Calculations on Y2ScInN4 (R-3m, no. 166) with MACE-MPA-0 (machine-learned potential) yield a G_VRH of 105.8 GPa, an E_Hill of 262.0 GPa, a c11 of 329.3 GPa, a c12 of 97.69 GPa, a c13 of 79.75 GPa and a c33 of 332.0 GPa. With GGA-PBE, we obtain for GaAsP2Se6 (P21) (-2% biaxial strain in the (100) plane) a computed minimum direct energy gap of 0.410 eV. With Tersoff (force field), we obtain for Ge2Si3 (C2/m, no. 12) ((001) biaxial strain, ε∥ = +2%, ε⊥ = 0) a strain energy per atom of 10.67 meV/atom and a mean in-plane stress (negative in compression) of 3.889 GPa. Calculations on Zn3Se2Te (P-3m1, no. 164) with PET-OMat-S (machine-learned potential) yield a mean atomic volume of 21.0 Å³/atom. With PBE0@PBE, we obtain for InAl2P3 (I-4m2, no. 119) a computed minimum direct energy gap of 3.173 eV. With r²SCAN, we obtain for YScTaNbO8 (P2, no. 3) (ε_[001] = -1.2%, uniaxial) a mean atomic volume of 12.1 Å³/atom. With GGA-PBEsol, we obtain for Pb5SiC2 (P3m1, no. 156) ((0001) biaxial strain, ε = -0.75%) a length of lattice vector a of 3.302 Å, a unit-cell edge length c of 19.02 Å, a density ρ of 10.06 g/cm3, an avg. NN distance rNN of 2.484 Å, a shortest bond length from C to its first coordination sphere of 1.430 Å and a distance from carbon to the furthest atom in its first coordination sphere of 1.430 Å. With GGA-PBEsol, we obtain for γ-SnF2 a computed bandgap of 3.10 eV. Calculations on MnNi2Zn (Pmmm, no. 47) (under +3% shear between [010] and [100]) with PBE+rVV10L yield a density of states within about 0.2 eV of the Fermi energy of 0.439 states/eV per atom, a mean carrier speed at the Fermi energy of 4.507 10⁵ m/s, a spin polarisation near the Fermi level of 3.24 %, a maximum local spin moment of 3.374 Bohr magnetons, a strain energy per atom of 4.029 meV/atom and a tangential stress of 3.599 GPa. Calculations on Ga3PAs2 (Imm2, no. 44) (using the In3PAs2 cell parameters) with GGA-PBEsol (remark: doubtful) yield a G_VRH of 30.63 GPa, an E_Hill of 61.05 GPa, a Poisson's ratio from the Hill-averaged bulk and shear moduli of -0.004, a polycrystalline longitudinal sound velocity of 3.927 km s⁻¹, a transverse acoustic velocity vT in polycrystalline form of 2.782 km s⁻¹ and an elastic-constant Debye temperature TD of 298.3 K. Calculations on SnZnO2 (P4mm, no. 99) with optB88-vdW yield a lowest optical phonon frequency at Γ (imaginary shown as negative) of 161.1 cm-1. Calculations on a sheet of CdGeCl6 (on the lattice of CdSiCl6) with LDA yield an ionization potential (IP) of 7.89 eV.